Ni2Se3 in R-3c / PBEsol / formation energy -0.31 eV per atom